Simulation summary

Sn₅Rb₂As₆ (#217)
functional: r²SCAN+rVV10
mean atomic volume: 33.0 A^3/atom

TaMgLaO₅ (#129)
functional: r2SCAN meta-GGA
bulk modulus K: 117 GPa

MgPb₄SeS₄ (#156)
functional: r²SCAN+rVV10
static dielectric constant: 29.8

LiScF4 (I41/a), temperature: 300, mass of: Sc, mass: 88.9
functional: Boltzmann equation in the hybrid HSE06, with Sc's mass set to 88.9
proportion of lattice thermal conductivity due to interband phonon tunnelling at 300 K (Boltzmann transport, HSE06, modified mass for one element): 19.84 %
four-phonon scattering fraction for heat-carrying phonons at 300 K (BTE, HSE06, one element's mass changed): 8.0 %
median mean free path for heat conduction at 300 K from the phonon Boltzmann equation with HSE06 and a modified mass for one element: 12.0 nm
HSE06 phonon BTE thermal conductivity in the a direction at 300 K with a modified mass for one atomic species: 3.72 W/m·K
κL along b at 300 K (BTE, HSE06, one element's mass modified): 3.72 W/m·K
lattice thermal conductivity along the c axis at 300 K (BTE, HSE06) with the atomic mass of one element altered: 3.72 W/m·K